Calculated properties

At the GGA-PBEsol level, Mn₂Fe₃Pd₂ (I4mm, #107) shows a largest on-site spin moment of 2.781 Bohr magnetons.

At the GGA-PBEsol level, Zr₃Co₂Cu₃ (P6̄2m, #189) (ε_[0001] = -2.25%, uniaxial) shows a N(E) within ~0.2 eV of E_F of 0.882 states/eV per atom, a ΔE vs. the undeformed cell of 1.393 meV per atom and a longitudinal stress in uniaxial tension (+) or compression (−) of -1.715 GPa.